First-principles data

## MgP₂Sr₂ (P2₁/c, no. 14)
r²SCAN+rVV10 results
density ρ: 3.28 g/cm³
energy above the convex hull of competing phases: 11 meV per atom
cohesive energy E_c: 3.79 eV/atom